Calculated properties

rMS-RPBEl gives MgCdPt2In2 [P-4m2] (-1% biaxial strain in the (001) plane) a theoretical energy band gap of 0.0 eV.